| compound | symmetry | functional | compression modulus [GPa] |
|---|---|---|---|
| Li3Se4Ta | I-42m | GGA-PBEsol | 26 |
| Pb3STe2 | P-3m1 | PET-OMat-S (machine-learned potential) | 40 |